{"formula": "L12 TiPd3", "sg": "Pm-3m", "xc": "DFT-r2SCAN", "avg. Fermi velocity v_F [10⁵ m/s]": 2.675}
{"formula": "VTaC₂", "sg": "No. 187", "case": "+2% [0001] uniaxial strain, lateral dimensions fixed", "xc": "DFT (LDA)", "remark": "doubtful", "avg. Fermi velocity v_F [10⁵ m/s]": 3.583}